Computed values

When Na5HCl2F2 (C2/m) is calculated with r2SCAN meta-GGA (remark: doubtful: the cell and its end members may not have kept one structure), the energy of mixing ΔE_mix (reference states: Na5HF4 and Na5HCl4, both in space group C2/m) is 57.53 meV/atom.